rev-vdW-DF2//r²SCAN+rVV10 run on OH-covered wurtzite CoO(0001) (5.7 bridging OH/nm²) as a model for the native oxide on Co, reaction Ru(acac)2(CO)2 → RuC12H14O6* (in which the surface's O-H bond parts; Ru(acac)2(CO)2 = bis(acetylacetonato)dicarbonylruthenium), surface cell area 1.40 nm² (remark: r2SCAN+rVV10 missed its lab check on barriers; this method nearly closes the oxide's gap) finished: transition-state energy (relative to the separated reactants) = 0.09 eV
optB88-vdW//r²SCAN+rVV10 run on θ-phase TaN(0001) capped by one monolayer of NH in the next N positions, reaction N-H* + MoF6 → N-MoF5* + HF, surface cell area 0.89 nm² (remark: r2SCAN+rVV10 missed its lab check on barriers; its electronic state is in doubt) finished: transition-state energy (relative to the separated reactants) = 0.07 eV
HSE06-D3(BJ)//r²SCAN+rVV10 run on amorphous SiO₂ surface with an OH density of 4.1 nm⁻², reaction Ru(tmm)(CO)3 → Ru(tmm)(CO)2* + CO (Ru(tmm)(CO)3 = tricarbonyl(trimethylenemethane)ruthenium) at a full inhibitor layer of phenylphosphonic acid (bound by PhPO3H2 + OH* → PC6H6O3* + H2O; 3.4 per nm²), surface cell area 1.45 nm² (remark: not checked against measurements; from a constrained structure, not a true saddle; one patch of a glass that a learned potential made; the slab has a lower form) finished: transition-state energy (relative to the separated reactants) = 5.93 eV, activation barrier (from the adsorbed state) = 6.53 eV, shift of the transition-state energy by the inhibitor (inhibited less uninhibited surface, each at its best site) = 4.99 eV
r²SCAN+rVV10 run on Mo(110) surface covered by half a monolayer of oxygen on triply coordinated sites in a (2×1) pattern, reaction [C4H9S]* + Hf(NMe2)4 → NMe2* + [C4H9S]Hf(NMe2)3 (Hf(NMe2)4 = tetrakis(dimethylamido)hafnium) at a full inhibitor layer of butanethiol (bound by BuSH → C4H9S* + ½ H2; 5.0 per nm²), surface cell area 1.82 nm² (remark: not checked against measurements; from a constrained structure, not a true saddle) finished: transition-state energy (relative to the separated reactants) = 2.93 eV, activation barrier (from the adsorbed state) = 3.65 eV
optB88-vdW//r²SCAN+rVV10 run on O-MoOF₃*-bearing amorphous MoO₃ surface (4.1 OH per nm², representing native MoOx) formed by O-H* + MoOF₄ → O-MoOF₃* + HF, reaction MoOF3* + H2 → MoHOF2* + HF, surface cell area 1.46 nm² (remark: not checked against measurements; from a constrained structure, not a true saddle; one patch of a glass that a learned potential made; the precursor's own reaction is doubtful) finished: transition-state energy (relative to the separated reactants) = 1.38 eV
optB88-vdW//r²SCAN+rVV10 run on amorphous Si3N4 with 4.3 NH2 and 4.3 NH per nm², carrying the product of Ru(PhEt)(Et-chd) → Ru(PhEt)* + Et-chd, reaction Ru(PhEt)* + H2 → Ru(H2)* + PhEt (with the co-reactant's H-H bond parted), 1.16 nm² cell (remark: not checked against measurements; a lower path may exist; from a constrained structure, not a true saddle; its edge-sharing tetrahedra may be unusually reactive; one patch of a glass that a learned potential made; the precursor's own reaction is doubtful; the reference surface relaxed to a lower form; the slab has a lower form; the surface rearranged as it relaxed) finished: transition-state energy (relative to the separated reactants) = 0.63 eV
r²SCAN+rVV10 run on bare W(110) surface, reaction SiH2(NEt2)2 → SiH2(NEt2)* + NEt2* (SiH2(NEt2)2 = bis(diethylamino)silane) at a full inhibitor layer of butanethiol (bound by BuSH → C4H9S* + ½ H2; 6.1 per nm²), surface cell area 1.48 nm² (remark: not checked against measurements; from a constrained structure, not a true saddle; the inhibitors move aside, over an unknown barrier) finished: transition-state energy (relative to the separated reactants) = 8.11 eV, activation barrier (from the adsorbed state) = 8.58 eV, shift of the transition-state energy by the inhibitor (inhibited less uninhibited surface, each at its best site) = 11.76 eV
r²SCAN+rVV10 run on bare Cu(111), reaction AlH3(NMe3) → AlH2(NMe3)* + H* (AlH3(NMe3) = trihydrido(trimethylamine)aluminium) at a full inhibitor layer of butanethiol (bound by BuSH → C4H9S* + ½ H2; 6.1 per nm²), 1.48 nm² cell (remark: not checked against measurements; a surface atom is drawn up, over an unknown barrier; from a constrained structure, not a true saddle) finished: transition-state energy (relative to the separated reactants) = 3.20 eV, activation barrier (from the adsorbed state) = 3.44 eV
HSE06-D3(BJ)//r²SCAN+rVV10 with a ωB97M-V cluster correction run on OH-functionalized 4H-SiC(0001) with one group on each top-layer Si atom, reaction Mo(PhEt)2 → Mo(PhEt)* + PhEt (Mo(PhEt)2 = bis(ethylbenzene)molybdenum), surface cell area 0.98 nm² (remark: r2SCAN+rVV10 missed its lab check on barriers; a lower path may exist; crowded by its periodic images; on the hexagonally stacked one of this polytype's two terraces; the path was followed in a higher electronic state; the saddle covers only part of the step; the saddle may be that of another motion) finished: transition-state energy (relative to the separated reactants) = 1.26 eV
r²SCAN+rVV10 run on disordered RuO2 layer on Ru(0001), with 3.8 OH per nm² (a model of ruthenium's native oxide), carrying the product of O-H* + Ru(tmm)(CO)3 → O-Ru(CO)3(tmm·H)*, reaction Ru(CO)3(tmm·H)* + H2 → RuH(CO)3* + tmm·H2, surface cell area 1.57 nm² (remark: not checked against measurements; a higher saddle may lie on the way; one patch of a glass that a learned potential made) finished: transition-state energy (relative to the separated reactants) = 1.03 eV
optB88-vdW//r²SCAN+rVV10 run on bare Ru(0001) surface, reaction Ru(tmm)(CO)3 → Ru(tmm)(CO)2* + CO* (Ru(tmm)(CO)3 = tricarbonyl(trimethylenemethane)ruthenium) at a full inhibitor layer of (tert-butyl)(dimethylamino)dimethylsilane (bound by SiMe2(tBu)(NMe2) → SiC8H20N* + ½ H2; 1.9 per nm²), less one molecule per cell,, surface cell area 1.57 nm² (remark: not checked against measurements; an unconfirmed saddle) finished: transition-state energy (relative to the separated reactants) = -3.15 eV, shift of the transition-state energy by the inhibitor (inhibited less uninhibited surface, each at its best site) = 0.00 eV
rev-vdW-DF2//r²SCAN+rVV10 run on clean (100)-oriented TiN surface, reaction [C6H6O3P]* + Ru(tmm)(CO)3 → [C6H6O3P]Ru(tmm)(CO)2* + CO (Ru(tmm)(CO)3 = tricarbonyl(trimethylenemethane)ruthenium) at a full inhibitor layer of phenylphosphonic acid (bound by PhPO3H2 → PC6H6O3* + ½ H2; 4.5 per nm²), less one molecule per cell,, surface cell area 1.78 nm² (remark: not checked against measurements; a higher saddle may lie on the way) finished: transition-state energy (relative to the separated reactants) = 2.62 eV, activation barrier (from the adsorbed state) = 3.10 eV
r²SCAN+rVV10 run on clean (100)-oriented TiC surface, reaction Hf(NMe2)4 → C8H23HfN4* + H* (by C-H scission; Hf(NMe2)4 = tetrakis(dimethylamido)hafnium) at a full inhibitor layer of butanethiol (bound by BuSH → C4H9S* + H*; 2.5 per nm²), surface cell area 1.21 nm² (remark: not checked against measurements; an unconfirmed saddle) finished: transition-state energy (relative to the separated reactants) = 0.18 eV, activation barrier (from the adsorbed state) = 1.09 eV, shift of the transition-state energy by the inhibitor (inhibited less uninhibited surface, each at its best site) = 1.66 eV
rev-vdW-DF2//r²SCAN+rVV10 run on bare Pt(111), reaction [C2H3O2]* + Hf(NMe2)4 → NMe2* + [C2H3O2]Hf(NMe2)3* (Hf(NMe2)4 = tetrakis(dimethylamido)hafnium) at a full inhibitor layer of acetic acid (bound by AcOH → C2H3O2* + ½ H2; 7.2 per nm²), 1.67 nm² cell (remark: not checked against measurements; a structure isn't fully relaxed; from a constrained structure, not a true saddle) finished: transition-state energy (relative to the separated reactants) = 3.17 eV, activation barrier (from the adsorbed state) = 3.63 eV
r²SCAN+rVV10 run on Si₀.₅Ge₀.₅(100) with Si–Ge dimers each carrying OH on the Si and H on the Ge, the OH alternating sides along the row, reaction MoO2Cl2 → MoO2Cl* + Cl* (opening one of the surface's Si-Ge bonds), surface cell area 1.22 nm² (remark: this method missed its lab check on barriers; one random arrangement of the alloy; other bonds change too) finished: transition-state energy (relative to the separated reactants) = -0.12 eV, largest barrier from a minimum on the path itself = 0.97 eV
rev-vdW-DF2//r²SCAN+rVV10 run on amorphous HfO₂ surface with an OH density of 6.7 nm⁻², reaction O-H* + Y(MeCp)3 → O-Y(MeCp)2* + MeCpH (Y(MeCp)3 = tris(methylcyclopentadienyl)yttrium), surface cell area 1.19 nm² (remark: r2SCAN+rVV10 missed its lab check on barriers; a lower path may exist; one patch of a glass that a learned potential made) finished: transition-state energy (relative to the separated reactants) = -0.82 eV
HSE06-D3(BJ)//r²SCAN+rVV10 run on amorphous Al2O3 with 7.2 F per nm², reaction [C6H7N]* + MoCl5 → [C6H7N]·MoCl5 at a full inhibitor layer of aniline (bound by aniline → aniline*; 0.9 per nm²), 1.11 nm² cell (remark: not checked against measurements; one patch of a glass that a learned potential made; the slab has a lower form) finished: transition-state energy (relative to the separated reactants) = 0.12 eV, activation barrier (from the adsorbed state) = 1.25 eV, reaction energy (from the separated reactants to the adsorbed products) = -0.63 eV, reaction energy (from the separated reactants to the separated products) = 1.09 eV
optB88-vdW//r²SCAN+rVV10 run on bare Co(0001) surface, reaction [C4H7O]* + Ru(tmm)(CO)3 → [C4H7O]Ru(tmm)(CO)2* + CO (Ru(tmm)(CO)3 = tricarbonyl(trimethylenemethane)ruthenium) at a full inhibitor layer of butanal (bound by butanal → C4H7O* + ½ H2; 6.1 per nm²), surface cell area 1.47 nm² (remark: not checked against measurements; from a constrained structure, not a true saddle) finished: transition-state energy (relative to the separated reactants) = 5.83 eV, activation barrier (from the adsorbed state) = 6.34 eV
rev-vdW-DF2//r²SCAN+rVV10 run on 2×1 reconstruction of Si(100) with one OH and one H coadsorbed on each dimer and OH at the same end of every dimer in a row, reaction O-[C3H9Si]* + HfCl4 → O-HfCl3* + [C3H9Si]Cl at a full inhibitor layer of (dimethylamino)trimethylsilane (bound by SiMe3(NMe2) + H* → SiC3H9* + C2H7N; 3.4 per nm²), surface cell area 1.18 nm² (remark: not checked against measurements; from a constrained structure, not a true saddle) finished: transition-state energy (relative to the separated reactants) = 3.16 eV, activation barrier (from the adsorbed state) = 3.44 eV
optB88-vdW//r²SCAN+rVV10 run on hydroxylated (0001) surface of hexagonal La₂O₃ with 10.0 OH groups per nm², reaction O-H* + HfCp(NMe2)3 → O-Hf(C5H5)(NMe2)2* + HNMe2 (HfCp(NMe2)3 = (cyclopentadienyl)tris(dimethylamido)hafnium), surface cell area 1.20 nm² (remark: r2SCAN+rVV10 missed its lab check on barriers; the slab has a lower form; the surface has many forms, and lower ones may exist) finished: transition-state energy (relative to the separated reactants) = -1.09 eV